formula; theory; remark; insulator density [g/cm³]; insulator's optical permittivity
amorphous ZrO2/GaN stack; r²SCAN; a learned potential made the glass; 5.26; 4.53
amorphous Ca2Sc2O5/GaN stack; r²SCAN; a learned potential made the glass; 3.12; 3.50